| Formula | Symmetry | System | Functional | Remark | Result | experiment |
|---|---|---|---|---|---|---|
| DyInSe₂ | R3̄m | - | DFT (PBEsol) | doubtful | density of states within about 0.2 eV of the Fermi level 1.860 states/eV per atom | - |
| beta-cristobalite-type GeO₂ | I4̄2d | - | PET-MAD-S 1.6 (machine-learned potential) | - | elastic constant C44 22.12 GPa; Poisson's ratio (Hill average) 0.212; longitudinal speed of sound in a polycrystal 3.902 km/s; transverse speed of sound in a polycrystal 2.359 km/s; elastic Debye temperature 308.4 K | GeO2 (amorphous): longitudinal speed of sound 3.61 km/s (290 K), Debye temperature 307 K (from elastic constants, sound velocities); GeO2 (amorphous, vitreous): Poisson's ratio 0.197 (298 K); GeO2 (rutile, P42/mnm): transverse speed of sound 4.9 km/s (298 K) |
| Lu₂S₃ | R3̄m | - | PBEsol+D3 | - | hole mass (harmonic mean over directions) 0.744 m_e | - |
| TaAgCu | P4/nmm | -1.5% uniaxial strain parallel to [100] | SCAN | - | density of states within about 0.2 eV of the Fermi level 0.372 states/eV per atom | - |
| LaNiO₃ | Imma | under biaxial strain of -1.5% in the (001) plane | PET-OMat-S (machine-learned potential) | - | energy relative to the unstrained cell 4.112 meV/atom; mean in-plane stress, positive in tension -3.868 GPa | - |
| C₇H₄BrNS | P2₁ | - | r2SCAN+D3(BJ)-ATM | - | calculated smallest direct gap 2.648 eV | - |
| C₂₈H₂₆Pb₂ | P1̄ | - | HSE06+D3 | - | volume 10.8 Å³/atom | - |
| Sc4In2GaN7 | I4mm | +1.6% uniaxial strain along [001] | r2SCAN meta-GGA | - | energy relative to the unstrained cell 2.221 meV/atom; uniaxial stress, positive in tension 3.915 GPa | - |
| Na₃PTe₄ | Pmn2₁ | - | r2SCAN meta-GGA | - | electron effective mass 0.88 m_e | - |
| ordered GeS₀.₂Te₀.₈ | Imm2 | - | DFT (PBEsol) | - | formation energy -0.10 eV/atom | - |
| ordered SiS₁.₅Se₀.₅ | Fmm2 | under 12 GPa pressure | optB86b-vdW | - | density of states within about 0.2 eV of the Fermi level 0.369 states/eV per atom | - |
| Ta₄V₆GeSi | P3̄m1 | (0001) plane strained biaxially by +2%, remaining dimensions unchanged | r2SCAN meta-GGA | - | density of states within about 0.4 eV of the Fermi level 1.082 states/eV per atom; energy relative to the unstrained cell 14.60 meV/atom; mean in-plane stress, positive in tension 7.371 GPa | - |
| AsF₃ | Fm3̄m | - | r2SCAN meta-GGA | - | density 5.666 g/cm³; mean distance to the nearest neighbour 2.324 Å; lattice constant a 5.367 Å; mean distance from the As site to its 8 nearest neighbours 2.324 Å | - |
| C₆H₂B₂Cl₂S₄ | P1̄ | under 2 GPa pressure | HSE06+D3 | - | lattice constant a 4.916 Å; lattice constant b 6.520 Å; lattice constant c 8.767 Å; density 1.985 g/cm³; mean distance to the nearest neighbour 1.485 Å; mean distance from the S site to its 2 nearest neighbours 1.755 Å | - |
| SbS | P3̄m1 | - | rev-vdW-DF2 | - | density 5.032 g/cm³; mean distance to the nearest neighbour 2.762 Å; lattice constant a 3.994 Å; lattice constant c 22.05 Å; mean distance from the S site to its first shell of neighbours 2.804 Å | - |
| C₂₇H₂₂N₂O | P1̄ | under 2 GPa pressure | rVV10 | - | hole mass (harmonic mean over directions) 2.152 m_e | - |
| Hf₂SnS₅Se | P3m1 | under biaxial strain of +1.5% in the (0001) plane | r2SCAN+D3(BJ) | - | volume 23.4 Å³/atom | - |
| Ba2SrY3Ag3Sn3 | Imm2 | -1% biaxial strain in the (100) plane | r2SCAN meta-GGA | - | density of states within about 0.4 eV of the Fermi level 0.517 states/eV per atom; energy relative to the unstrained cell 1.317 meV/atom; mean in-plane stress, positive in tension -0.702 GPa | - |
| scheelite-type CaMoO₄ | I4₁/a | - | vdW-DF-cx | - | formation energy -2.76 eV/atom | formation enthalpy -369.5 kcal/mol (298 K) |
| Fe₂AgGa₃ | P4/mmm | AFM, alternating (110) planes | DFT (PBEsol) | - | magnetic moment 0.00 μB/atom | - |
| RePtS₂Se₂ | Cm | - | rev-vdW-DF2 | - | volume 19.6 Å³/atom | - |
| In₂Zn₂O₅ | P3̄m1 | - | rev-vdW-DF2 | - | volume 12.1 Å³/atom | - |
| Ga₂Te₂S₃ | C2/m | - | rev-vdW-DF2 | - | volume 25.6 Å³/atom | - |
| Ni2Mo3O8 | P63mc | +2% uniaxial strain along [0001] | r2SCAN meta-GGA | doubtful: a label or description may not fit the structure that was computed | mean transverse strain -0.458 % | - |
| C₁₄H₁₄N₄S₄ | P1̄ | - | vdW-DF3-opt2 | doubtful: the gap is so narrow that the bands may be crossed or inverted | calculated band gap 0.03 eV | - |
| SrPb3Po4 | Pm-3m | - | PET-MAD-S 1.6 (machine-learned potential) | - | shear modulus (Hill average) 10.09 GPa; Young's modulus (Hill average) 27.76 GPa; elastic constant C11 96.19 GPa; elastic constant C12 7.54 GPa; elastic constant C44 1.09 GPa; Poisson's ratio (Hill average) 0.375 | - |
| Cr₂AgS₄ | Fd3̄m | parallel spins | r2SCAN meta-GGA | - | largest spin moment on one atom 2.773 μB | - |
| Rb2SiH6 | Fm-3m | - | DFT (PBEsol) | - | hole mass (harmonic mean over directions) 1.227 m_e; shear modulus (Hill average) 10.98 GPa; Young's modulus (Hill average) 27.81 GPa; elastic constant C11 33.51 GPa; elastic constant C12 12.97 GPa | - |
| BaTa2Sb2O11 | Cm | - | ωB97X | - | calculated band gap 9.32 eV | - |
| TlYbF₃ | Pm3̄m | keeping the CsYbF₃ lattice | DFT (PBEsol) | 4f levels left out | calculated smallest direct gap 4.260 eV | - |
| TaPt2Al5 | I4/mmm | - | EAM (force field) | doubtful: it relaxed to a cell whose proportions differ from the given one's by over 8%; without LO-TO splitting | highest zone-center phonon 300 cm-1 | - |
| CaB2F8 | P-3m1 | +1.6% biaxial strain in the (0001) plane, other dimensions held | r2SCAN+rVV10 | - | electron effective mass 0.82 m_e | - |